DFT results

1. the Wulff shape of α-PbO2-type (Pbcn) GeO2, with water at a chemical potential of -1.5 eV from a free molecule's energy at 0 K, built from the faces (001), (100), (110): r2SCAN+rVV10 (remark: not checked against measurements) A_(110)/A_tot 74 %, A_(001)/A_tot 26 %, A_(100)/A_tot 0.0 %
2. aqueous redox couple [Cu(C2H3O3)(H2O)4]⁺/[Cu(C2H3O3)(H2O)], written as [Cu(C2H3O3)(H2O)4]⁺ + e⁻ ⇌ [Cu(C2H3O3)(H2O)] + 3 H2O, ligand, in any protonation state: glycolate: r2SCAN-D4/SMD//B3LYP-D4 with no outer waters and a literature proton hydration energy (remark: the same calculation in ωB97M-V/SMD missed its lab check; the method's mean absolute error on like measurements is 0.26 V) standard reduction potential E° versus the standard hydrogen electrode 0.14 V